We ran optB86b-vdW on a bilayer of H-MoSeTe (Se-Mo-Te from the bottom) on H-MoSeTe (Te-Mo-Se from the bottom) sliding from AbA BaB to AbA CbC stacking (registry given bottom first, anions in caps) (remark: not checked against measurements) and found that its lattice constant (fixed at the monolayer value) is 3.405 Å.

We ran optB86b-vdW on a bilayer of α-In2Se3-type In2Te3 (fourfold side up) on α-In2Se3-type In2Te3 (fourfold side down) sliding from AbBcA BcAaB to AbBcA CaBbC stacking (registry given bottom first, anions in caps) (remark: not checked against measurements; a layer's own planes slip at some shifts, so it may keep its form only by symmetry) and found that its lattice constant (fixed at the monolayer value) is 4.336 Å.

When a bilayer of WSSe (S-W-Se from the bottom) on WSSe (Se-W-S from the bottom) sliding from AbA BcB to AbA CaC stacking (at -4% biaxial strain, sites lettered from the bottom, anions in capitals) is calculated with rev-vdW-DF2 (remark: not checked against measurements), the cell parameter a (kept at the isolated-layer value, including the applied strain) is 3.104 Å, the change in electrostatic potential difference across the slab (vacuum above minus vacuum below) is 118.9 mV, the 2D ferroelectric polarization (half the magnitude of the out-of-plane dipole change per area on switching) is 0.526 pC/m, the 2D elastic stiffness constant C11 of the monolayer is 187.7 N/m and the 2D elastic stiffness constant C12 of the monolayer is 34.6 N/m.

We ran optB86b-vdW on a bilayer of MoSiGeN4 (N-Si-N-Mo-N-Ge-N from the bottom) on MoSiGeN4 (N-Ge-N-Mo-N-Si-N from the bottom) sliding from AbBcBbA BcCaCcB to AbBcBbA CaAbAaC stacking (registry given bottom first, anions in caps) (remark: not checked against measurements) and found that its lattice constant (fixed at the monolayer value) is 2.953 Å, its change in electrostatic potential difference across the slab (vacuum above minus vacuum below) is -333.9 mV, its 2D ferroelectric polarization (half the magnitude of the out-of-plane dipole change per area on switching) is 1.478 pC/m, its maximum interfacial shear stress between the sliding layers is 521 MPa, its 2D elastic stiffness constant C11 of the monolayer is 489.2 N/m and its 2D elastic stiffness constant C12 of the monolayer is 146.4 N/m.

When a bilayer of GaSe-type GaInS2 (S-Ga-In-S from the bottom) on GaSe sliding from AbbA BccB to AbbA CaaC stacking (sites lettered from the bottom, anions in capitals, strained to a common lattice) is calculated with rev-vdW-DF2 (remark: not checked against measurements), the lattice constant a is 3.759 Å, the change in electrostatic potential difference across the slab (vacuum above minus vacuum below) is 29.3 mV and the 2D ferroelectric polarization (half the magnitude of the out-of-plane dipole change per area on switching) is 0.130 pC/m.

When an antiparallel heterostructure with MgBr₂ as the upper layer and GaSe as the lower layer, going from AbbA BaC to AbbA CbA stacking by sliding (site letters run upward, cations lowercase and anions uppercase, layers constrained to equal in-plane lattice constants) is calculated with rev-vdW-DF2 (remark: not checked against measurements), the lattice constant a is 3.800 Å, the change in electrostatic potential difference across the slab (vacuum above minus vacuum below) is 29.2 mV and the 2D ferroelectric polarization (half the magnitude of the out-of-plane dipole change per area on switching) is 0.129 pC/m.

We ran optB86b-vdW on a bilayer of GaSe-type GaInS2 (S-Ga-In-S from the bottom) on HfSe2 sliding from AbC AccA to AbC BaaB stacking (site letters run upward, cations lowercase and anions uppercase, layers constrained to equal in-plane lattice constants) (remark: not checked against measurements) and found that its lattice constant a is 3.726 Å, its change in electrostatic potential difference across the slab (vacuum above minus vacuum below) is -76.9 mV and its 2D ferroelectric polarization (half the magnitude of the out-of-plane dipole change per area on switching) is 0.341 pC/m.

When a bilayer of MoSSe (Se-Mo-S from the bottom) on MoSSe (S-Mo-Se from the bottom) sliding from AbA BcB to AbA CaC stacking (at -4% biaxial strain, sites lettered from the bottom, anions in capitals) is calculated with LDA (remark: not checked against measurements), the cell parameter a (kept at the isolated-layer value, including the applied strain) is 3.054 Å, the change in electrostatic potential difference across the slab (vacuum above minus vacuum below) is 55.0 mV, the 2D ferroelectric polarization (half the magnitude of the out-of-plane dipole change per area on switching) is 0.244 pC/m, the interlayer sliding barrier is 13.52 meV per unit cell, the interlayer sliding barrier per unit area is 1.674 meV/Å^2 and the maximum interfacial shear stress between the sliding layers is 483 MPa.

When a bilayer of GaSe-type GaInSe2 (Se-In-Ga-Se from the bottom) on ZrSe2 sliding from AbC AccA to AbC BaaB stacking (sites lettered from the bottom, anions in capitals, strained to a common lattice) is calculated with LDA (remark: not checked against measurements), the lattice constant a is 3.766 Å, the change in electrostatic potential difference across the slab (vacuum above minus vacuum below) is -113.1 mV, the 2D ferroelectric polarization (half the magnitude of the out-of-plane dipole change per area on switching) is 0.501 pC/m, the sliding barrier out of AbC AccA stacking is 28.57 meV per unit cell, the area-normalised sliding barrier out of AbC AccA stacking is 2.326 meV/Å^2 and the sliding energy barrier per cell from AbC BaaB stacking is 3.43 meV per unit cell.

When a bilayer of PtSSe (S-Pt-Se from the bottom) on PtSSe (Se-Pt-S from the bottom) sliding from AcB CaB to AcB AbC stacking (registry given bottom first, anions in caps) is calculated with LDA (remark: not checked against measurements), the lattice constant (fixed at the monolayer value) is 3.596 Å, the change in electrostatic potential difference across the slab (vacuum above minus vacuum below) is 256.6 mV, the 2D ferroelectric polarization (half the magnitude of the out-of-plane dipole change per area on switching) is 1.136 pC/m, the interlayer sliding barrier is 33.68 meV per unit cell, the interlayer sliding barrier per unit area is 3.007 meV/Å^2 and the maximum interfacial shear stress between the sliding layers is 736 MPa.

When a bilayer of α-In2Se3-type In2S3 (fourfold side down) on α-In2Se3-type In2S3 (fourfold side up) sliding from AcBbA BcCaB to AcBbA CaAbC stacking (under a vertical pressure of 2 GPa, sites lettered from the bottom, anions in capitals) is calculated with LDA (remark: not checked against measurements; a layer's own planes slip at some shifts, so it may keep its form only by symmetry), the lattice constant (fixed at the monolayer value) is 3.824 Å, the change in electrostatic potential difference across the slab (vacuum above minus vacuum below) is -24.0 mV and the 2D ferroelectric polarization (half the magnitude of the out-of-plane dipole change per area on switching) is 0.106 pC/m.

We ran rev-vdW-DF2 on a bilayer of GaSe-type Ga2SSe (Se-Ga-Ga-S from the bottom) on GaSe sliding from AbbA BccB to AbbA CaaC stacking (site letters run upward, cations lowercase and anions uppercase, layers constrained to equal in-plane lattice constants) (remark: not checked against measurements) and found that its lattice constant a is 3.736 Å, its change in electrostatic potential difference across the slab (vacuum above minus vacuum below) is 49.7 mV and its 2D ferroelectric polarization (half the magnitude of the out-of-plane dipole change per area on switching) is 0.220 pC/m.